Calculated properties

r2SCAN+rVV10 run on surface-hydroxylated α-Al2O3(0001) with bridge-bonded OH at an areal density of 15.3 nm⁻², band of the symmetric C-H stretch of CH3 bonded to Si (2 modes per cell) at the reacting site after the step O-H* + O-SiMe2(NMe2)* → (O)2SiMe2* + HNMe2 (earlier: SiMe2(NMe2)2 binds at O-H and loses NMe2 as HNMe2), 1.4 nm² per periodic cell (remark: not checked against measurements; the product may have lower forms) finished: IR intensity per cell with the field normal to the surface = 18 km/mol
HSE06 on r2SCAN geometries run on amorphous In-Ga-Zn oxide (In:Ga:Zn = 1:1:2), Zn atom (bonded to 4 O; 3.83 Å from the defect) at interstitial H (charge -1; as H on metal; nearest metals Zn at 1.6 Å, In at 1.9 Å, Ga at 2.5 Å, Ga at 3.0 Å and Ga at 3.4 Å) (remark: such values missed their lab check; a learned potential made the glass; usually not the lowest form at this charge; includes a lasting rearrangement of the glass) finished: ⁶⁷Zn C_Q = -9.5 MHz
ωB97X-D3(BJ) run on gaseous Rh(CH2CHCH2)2(CH3CH2O) finished: magnitude of the dipole moment = 3.45 D
BEEF-vdW on rev-vdW-DF2 geometries run on bare Au(111) surface, ordered monolayer of the carboxylic acid C8H8O2 (R-COOH → RCOO* + ½ H2, R = benzyl) (remark: not checked against measurements; without the herringbone reconstruction; a small difference, which magnifies errors) finished: differential reaction energy per molecule from 3.43 to 3.92 molecules/nm² (negative = favorable) = 1.9 eV, differential reaction energy per molecule from 3.92 to 4.58 molecules/nm² (negative = favorable) = 0.0 eV
HSE06 run on HfZrO4 (space group Pc), La on Zr's site next to a vacancy of O, polar orthorhombic phase, Hf and Zr in alternate (001) planes, charge 0, spin 1/2, on the O site with 1 Hf and 2 Zr at a mean 2.11 Å, about C1 symmetry, nucleus: Zr with 6 O at 2.02 to 2.24 Å, 3.58 Å from the atom with the most spin finished: f-orbital spin population in the atom's PAW sphere = 0.001 electrons
optB88-vdW//rev-vdW-DF2 run on reaction Si2H6* + F* → SiH3SiH2* + HF* on Ru/Si-terminated CsCl-type RuSi(110) precovered with 12.3 F per nm², slab cell with a surface area of 0.97 nm² (remark: not checked against measurements; the surface itself rearranges; the layer rearranges into a lower form than its reference; an adsorbed state may be short-lived; it may split as it lands; a pose with a barely broken bond is lower; an adsorbate has partly split; the layer has a lower arrangement that the search missed; may include a further rebuilding of the surface) finished: ΔE_rxn (species adsorbed separately) = 0.53 eV
HSE06 on r2SCAN geometries run on amorphous Ga-Zn oxide (Ga:Zn = 2:1), Zn atom (bonded to 5 O; 3.81 Å from the defect) at interstitial H (charge +1; as a hydroxyl; nearest metals Ga at 2.4 Å, Zn at 2.5 Å, Ga at 2.5 Å, Ga at 2.6 Å and Zn at 3.3 Å) (remark: such values missed their lab check; a learned potential made the glass) finished: ⁶⁷Zn C_Q = -24.1 MHz
r2SCAN ΔSCF on r2SCAN+rVV10 geometries run on dried a-SiO2 with strained, exposed Si atoms and 1.4 free OH groups per nm², O atom (bonded to C and Si, and to Si of the surface) of intact adsorbed Si(OEt)4, coverage 0.69 × 10¹⁴ cm⁻² (remark: its lab check passed, but had no case like this; one small patch, and a learned potential made the glass; the surface is metastable, as it has a lower form; at best metastable, as a reacted form is lower) finished: BE(O 1s) relative to E_vac of the surface prior to adsorption (single-line experimental calibration) = 539.84 eV, O 1s core-level shift with respect to the substrate line = 1.68 eV, O 1s BE shift from the substrate line (initial-state part only) = 2.05 eV, O 1s final-state shift vs. the substrate line = -0.37 eV
PBEsol on r2SCAN geometries run on C1 W2 (space group P-31m), beryllium at the carbon position (Be_C), energetically preferred site among the inequivalent ones (remark: not checked against measurements) finished: solution energy of Be relative to bulk Be and diamond = 1.75 eV
r2SCAN+rVV10 run on isolated Cr adatom at a close-packed step edge of Ni(100) finished: adatom energy at the step bottom relative to the terrace = -0.431 eV
HSE06 run on zinc blende SiGe, gallium–gallium defect pair (Ga_Si–Ga_Si), an ordered alloy, charge -1, spin 1/2, about C2v symmetry, nucleus: Ge with 3 Si at 2.39 to 2.40 Å and 1 Ga at 2.45 Å, 3.92 Å from the atom with the most spin, mean of 2 alike (remark: the cell is far too small for this state; the isotropic part lacks core polarization) finished: ⁷³Ge hyperfine principal value A1 (ordered by increasing magnitude) = -4.34 MHz, ⁷³Ge A-tensor principal component (second largest in magnitude) = -4.62 MHz, largest-magnitude principal value of the ⁷³Ge hyperfine tensor = -15.5 MHz
r2SCAN+rVV10 run on tetragonal (P42/nmc) Hf0.5Zr0.5O2 with Na on 6.25% of the cation sites and compensating vacancies on 4.69% of the O sites, stress-free, one quasi-random Hf15Zr15Na2O61 cell (remark: not checked against measurements; the tetragonal cell is distorted, and is tetragonal only on average) finished: VRH bulk modulus = 192 GPa, Hill-averaged shear modulus = 69 GPa